Q: What does ωB97M-V//r2SCAN+rVV10 give for the etch step (*Si)3SiF + HF(g) → (*Si)2SiF2 + *SiH (HF breaking the Si-Si back bond) on Si(111) terminated with one H per outermost Si atom (1.15 nm² cell) (remark: not checked against measurements)?
A: The adsorption energy E_ads prior to reaction, with negative values for exothermic adsorption is -0.27 eV and the energy of reaction, separated reactants to product is -0.66 eV.